We ran BEEF-vdW on rescaled rev-vdW-DF2 geometries on subsurface interstitial H under the Si-terminated PtSi(011) surface (axes b < a < c, the most weakly bound atom of an adsorbed layer of 10.1 H atoms/nm² (8 per cell), with the others left on the surface, most stable site 2.37 to 4.73 Å deep) (remark: the same calculation in rev-vdW-DF2 missed its lab check on pure metals; reference state: metastable, as a structure with two adatoms bonded lies lower) and found that its ΔE vs. H(ads) is 1.25 eV.